Calculated properties

Cs2CuF6 in Fm-3m, -1.5% biaxial strain in the (001) plane; DFT (PBEsol) (remark: doubtful); shortest F–neighbor distance in the first coordination shell: 1.819 Å; longest F bond length in the first coordination shell: 1.880 Å; strain component in the direction normal to (001): 2.377 %
Ba2ScGaO4F2 in I4/mmm, no. 139, -1% biaxial strain in the (110) plane; DFT-LDA (remark: doubtful); shortest F–neighbor distance in the first coordination shell: 2.034 Å; longest F bond length in the first coordination shell: 2.034 Å